With r²SCAN, we obtain for Y3InO6 (Cmc21) a max. thickness-shear k² of 5.0 %, a largest effective transverse piezoelectric coefficient of a clamped film of 1.20 C/m2 and a maximum thin-film energy harvesting figure of merit of 9.0 GPa.
Calculations on bismuth scandate (BiScO3) (R3m) with r²SCAN yield a max. thickness-shear k² of 41.2 %, a largest effective transverse piezoelectric coefficient of a clamped film of 1.83 C/m2 and a maximum thin-film energy harvesting figure of merit of 17.6 GPa.
Calculations on LiZn(CO3)(OH) (Pmn2_1) with r²SCAN yield a max. thickness-shear k² of 5.0 %, a largest effective transverse piezoelectric coefficient of a clamped film of 0.67 C/m2 and a maximum thin-film energy harvesting figure of merit of 10.8 GPa.
Calculations on α-copper(I) tetrachloroaluminate with r²SCAN yield a max. thickness-shear k² of 1.8 %, a largest effective transverse piezoelectric coefficient of a clamped film of 0.08 C/m2 and a maximum thin-film energy harvesting figure of merit of 0.19 GPa.
With r2SCAN and HSE06, we obtain for RuSbO4 (I41md) a max. thickness-shear k² of 0.1 %, a largest effective transverse piezoelectric coefficient of a clamped film of 0.18 C/m2 and a maximum thin-film energy harvesting figure of merit of 0.32 GPa.
Calculations on half-Heusler ZrIrAs (F-43m) with r²SCAN yield a max. thickness-shear k² of 0.5 %, a largest effective transverse piezoelectric coefficient of a clamped film of 0.31 C/m2 and a maximum thin-film energy harvesting figure of merit of 0.5 GPa.
Calculations on melilite-type CuBa2Ge2O7 with r2SCAN and HSE06 yield a max. thickness-shear k² of 2.7 %, a largest effective transverse piezoelectric coefficient of a clamped film of 0.31 C/m2 and a maximum thin-film energy harvesting figure of merit of 1.1 GPa.
With r2SCAN+rVV10 and r2SCAN, we obtain for ZnCd2Se2S (Cmc2_1) a max. thickness-shear k² of 3.0 %, a largest effective transverse piezoelectric coefficient of a clamped film of 0.36 C/m2 and a maximum thin-film energy harvesting figure of merit of 1.5 GPa.
Calculations on CdMg2S3 (Fdd2) with r²SCAN yield a max. thickness-shear k² of 4.8 %, a largest effective transverse piezoelectric coefficient of a clamped film of 0.32 C/m2 and a maximum thin-film energy harvesting figure of merit of 1.6 GPa.
With r2SCAN+rVV10 and r2SCAN, we obtain for HfP2S6 (R3) a max. thickness-shear k² of 0.1 %, a largest effective transverse piezoelectric coefficient of a clamped film of 0.07 C/m2 and a maximum thin-film energy harvesting figure of merit of 0.05 GPa.
Calculations on La3TeO9B (P6_3) with r²SCAN yield a max. thickness-shear k² of 0.4 %, a largest effective transverse piezoelectric coefficient of a clamped film of 0.25 C/m2 and a maximum thin-film energy harvesting figure of merit of 0.52 GPa.
Calculations on thulium orthoferrite (TmFeO3) (P6_3cm) with r2SCAN+U and PBEsol+U yield a max. thickness-shear k² of 0.0 %, a largest effective transverse piezoelectric coefficient of a clamped film of 0.10 C/m2 and a maximum thin-film energy harvesting figure of merit of 0.08 GPa.
With r2SCAN and PBEsol+U, we obtain for ZnMnSe2 (P3m1) a max. thickness-shear k² of 0.4 %, a largest effective transverse piezoelectric coefficient of a clamped film of 0.12 C/m2 and a maximum thin-film energy harvesting figure of merit of 0.17 GPa.
Calculations on Ga2ZnSe2S2 (C2) with r²SCAN yield a max. thickness-shear k² of 0.4 %, a largest effective transverse piezoelectric coefficient of a clamped film of 0.11 C/m2 and a maximum thin-film energy harvesting figure of merit of 0.15 GPa.
With PBEsol+U, we obtain for Ca3Ru2O7 (Cmc21) a max. thickness-shear k² of 0.5 %, a largest effective transverse piezoelectric coefficient of a clamped film of 0.41 C/m2 and a maximum thin-film energy harvesting figure of merit of 0.9 GPa.
Calculations on Al3InTe4 (P6_3mc) with r2SCAN+rVV10 and r2SCAN yield a max. thickness-shear k² of 0.2 %, a largest effective transverse piezoelectric coefficient of a clamped film of 0.01 C/m2 and a maximum thin-film energy harvesting figure of merit of 0 GPa.